[PBEsol ΔSCF on r2SCAN+rVV10 geometries] fluorinated (001) surface of monoclinic HfO₂ with a bridging F coverage of 7.6 nm⁻², F atom (bonded to C; one of 3 alike) of intact adsorbed CF4, adsorbed at an areal density of 0.95/nm² (remark: not checked against measurements; one of several forms of this termination; the surface is metastable, as it has a lower form): ΔBE(F 1s) vs. F bonded to C in CF₄(g) = -0.33 eV